Computed values

polar o-phase (Pca21) ZrO2 (011) film with 8 layers of metal ions and vacuum on both sides, polar axis ∥ c, double-sided H2O adsorption at 4 per 38 Å² per face
functional: r²SCAN+rVV10
remark: this method missed its lab check; includes the effect of the field from its faces' net charge; the bare film is only metastable
binding energy per adsorbed H2O relative to the pristine film (negative for favorable binding): -1.335 eV

substrate-free Hf0.5Zr0.5O2 film 6 cation layers thick, cut parallel to the (110) plane of the tetragonal P42/nmc crystal, indexed with a = 3.6 Å, b = 3.6 Å, c = 5.2 Å, alternating Hf/Zr layers, coverage of 2 HCl per 26 Å² surface cell on each side
functional: HSE06 on r²SCAN+rVV10 geometries
remark: not checked against measurements; the bare film is only metastable; it may have no barrier to the lower form; only metastable
binding energy per adsorbed HCl relative to the pristine film (negative for favorable binding): -1.413 eV